Calculated properties

crystal & space group & functional & remark & enthalpy of mixing ΔH$_{mix}$ from the Imm2 end members PbGe$_{2}$ and SiGe$_{2}$ [meV per atom] \\
\hline
PbSiGe$_{4}$ & No. 9 & TM & doubtful: it includes the strain energy of another functional's geometry & 13.49 \\